Calculated properties

DFT (r2SCAN) predicts that cubic GaYb (Pm-3m) has a plasma frequency of 4.68 eV, a rms Fermi velocity of 4.86 ×10⁵ m/s and a resistivity times mean free path of 11.4 ×10⁻¹⁶ Ω m².

r2SCAN+rVV10 gives monoclinic NpRb3Cl7 (Cm) a mean electron effective mass of 47.00 m_e.